First-principles data

In experiments on Y2O3 (Ia-3), the band gap is 5.6 eV (approximate) and the density is 5.01 g/cm³ (298 K). According to r²SCANh, Gd2S3-type yttria has a calculated direct gap Eg^dir of 4.13 eV, a bandgap calculated with spin–orbit coupling (SOC) of 4.12 eV, a volumetric mass density of 5.89 g/cc and a formation energy with respect to competing phases of 104 meV/atom.
At the r2SCAN level, the (110) surface of MnVC in P4/mmm shows a work function of 4.3 eV.
At the r2SCAN level, TiHf3N5 in Cm shows a volumetric mass density of 9.84 g/cc, a formation energy with respect to competing phases of 19 meV/atom, a cohesive energy Ec of 7.17 eV/atom and an electronic density of states at the Fermi level N(EF) of 0.13 per eV per atom.
At the r2SCAN level, Sn4Fe3V3 in Cm (remark: the magnetic order is undecided) shows a total magnetic moment per atom of 0.3 μB per atom.
According to Boltzmann equation in PET-MAD, on a structure that the potential relaxed and DFT didn't, chalcopyrite CuBS2 (temperature: 300) has a MLIP-BTE fraction of phonon thermal conductivity arising from intermode tunneling at room temperature of 2.45 %, a fraction of the scattering of heat-carrying phonons arising from four-phonon (4ph) processes at room temperature in a Boltzmann transport calculation with a machine learning interatomic potential (MLIP) of 11.0 %, a phonon mean-free-path at a normalised accumulated thermal conductivity of 0.5 at room temperature (Peierls–Boltzmann equation, ML interatomic potential) of 163.3 nm, an aa component of the lattice thermal conductivity tensor at room temperature (phonon Boltzmann equation, ML interatomic potential) of 9.74 W/m-K, a MLIP-BTE κl ∥ b at room temperature of 9.74 W/m-K and a MLIP-based BTE lattice thermal conductivity along c at room temperature of 11.47 W/m-K.
At the r2SCAN level, CrVB2 in P21/m shows a bulk modulus B of 303 GPa.
According to r2SCAN, W4Fe2Ge in Cmmm has a volume per atom of 15 Å³/atom.
According to r2SCAN, SrNiAg in P21/m has a formation energy of -0.1 eV/atom.